Computed values

compound	symmetry	case	method	remark	result
orthorhombic BaYAgSSe$_{2}$	Cmcm	neutral $\mathrm{Y_{Ag}}$, 36-atom cell, from the pure elements	DFT-r2SCAN	-	formation energy E$_{f}$ -0.20 eV
trigonal Ru$_{2}$CoNi$_{3}$Al$_{6}$	P3m1	neutral $\mathrm{Al_{Ni}}$ (site 1 of 3), 36-atom cell, from the pure elements	DFT-PBEsol	-	formation energy E$_{f}$ 1.24 eV
perovskite SrHfS3	Pnma	Pb substituting for Sr, 1 in 8	HSE12	-	calculated largest E$_{g}$ near the Fermi energy 2.565 eV; calculated HOMO-LUMO gap 2.565 eV
TaSn2S4Se2	Cm	-	vdW-DF-cx	doubtful: it includes the strain energy of another functional's geometry	formation energy per atom -0.64 eV atom⁻¹
tetragonal TaCu$_{5}$	P4/mmm	-	DFT-r2SCAN	-	lattice parameter along the a axis 2.731 angstrom; unit-cell parameter c 10.14 angstrom; crystal density 10.95 g/cm^3; mean nearest-neighbour distance 2.523 angstrom; minimum interatomic distance 2.479 angstrom
orthorhombic HfZr$_{5}$Sn$_{2}$Ge	Amm2	-	DFT-r2SCAN	-	mean interatomic distance between zirconium and its 11 nearest neighbouring atoms 3.164 angstrom
tetragonal Ca$_{2}$ScPd$_{4}$Ge$_{3}$	P$\bar{4}$m2	-	DFT-r2SCAN	-	DOS near E$_{F}$ (about ±0.4 eV) 0.535 states/eV per atom
MnCo5	P4/mmm	(110) surface, 3.4 Å film	DFT-HSE06	doubtful: it includes the strain energy of another functional's geometry	E$_{surf}$ 1.45 J/m^2
rhombohedral Ba$_{2}$CaBiO$_{6}$	R$\bar{3}$	(11$\bar{2}$0)-oriented surface, 9.2 Å film	DFT-HSE06	-	DOS near E$_{F}$ (about ±0.2 eV) 0.568 states/eV per atom
Ru2CoNi2Al3	R3m	(11-20) surface, 4.1 Å film	r2SCAN+rVV10	-	electron work function 4.84 eV
monoclinic CoTi$_{2}$Se$_{4}$	C2/m	(110)-oriented surface, 10.0 Å film	vdW-DF-cx	-	electron work function 4.90 eV
Sc2Au3Ag	P4mm	(110) surface, 7.4 Å film	DFT-r2SCAN	-	mean nearest-neighbour distance 2.824 angstrom; slab thickness d between the centres of the outermost atoms 5.089 angstrom; minimum interatomic distance 2.796 angstrom
monoclinic ordered MoS$_{0.5}$Se$_{0.5}$Te	Pm	neutral $\mathrm{Cu_{i}}$, 36-atom cell, from the pure elements	DFT (LDA)	doubtful: it includes the strain energy of another functional's geometry	formation energy E$_{f}$ 1.06 eV
tetragonal Ag$_{4}$SnSe$_{5}$	I4/m	(001)-oriented surface, 8.2 Å film	HISS	-	electron work function 5.53 eV
triclinic GaS$_{2}$	P$\bar{1}$	-	DFT (LDA)	-	calculated largest E$_{g}$ near the Fermi energy 0.791 eV; calculated HOMO-LUMO gap 0.791 eV
rhombohedral Cu$_{3}$Si$_{2}$	R$\bar{3}$m	neutral $\mathrm{V_{Cu}}$ (next to 6 Cu and 6 Si), 35-atom cell, Si-rich	DFT-HSE06	doubtful: it includes the strain energy of another functional's geometry	formation energy E$_{f}$ 0.67 eV
tetragonal RbCl$_{2}$	I4/mmm	(100)-oriented surface, 6.7 Å film	r2SCAN+SOC	-	calculated E$_{gap}$ 2.02 eV
orthorhombic MgVO$_{3}$	Cmcm	$\mathrm{As_{V}}$, 1 in 6	DFT-r2SCAN	-	net μ$_{spin}$ per cell 4 Bohr magnetons; max. atomic spin moment m$_{s}$ 0.789 Bohr magnetons
tetragonal LaPtAuGa$_{2}$	P4/nmm	(110)-oriented surface, 6.6 Å film	DFT-r2SCAN	-	mean nearest-neighbour distance 2.648 angstrom; slab thickness d between the centres of the outermost atoms 4.594 angstrom; minimum interatomic distance 2.451 angstrom
rhombohedral Fe$_{7}$Co	R$\bar{3}$m	neutral $\mathrm{V_{Fe}}$ (site 3 of 4), 32-atom cell, Co-rich	GAM	doubtful: it includes the strain energy of another functional's geometry	formation energy E$_{f}$ 2.40 eV
Au8Ag3Ga2	Cmmm	neutral Au interstitial, 26-atom cell, from the pure elements	DFT-PBEsol	-	formation energy E$_{f}$ -0.43 eV
Ti2SiO6	Cc	-	DFT-PBEsol	doubtful	electron effective mass 2.49 m_e
tetragonal Hf$_{4}$IrAuSi$_{4}$	P4/m	-	DFT-HSE06	-	calculated E$_{gap}$ 0.00 eV
Y4AlS3	Cmmm	In substituting for Al, 1 in 4	DFT-r2SCAN	-	substitutional energy -0.16 eV